Computed values

1. GeSi2O6 in C2/c, (001) surface, 9.0 Å film: vdW-DF3-opt1 electron affinity (EA) 6.01 eV
2. PdNi5Se8 in I-4m2, neutral Se_Ni (4-fold site), supercell size: 28 atoms, reference: pure elements: HSE (remark: doubtful: it includes the strain energy of another functional's geometry) formation energy 1.88 eV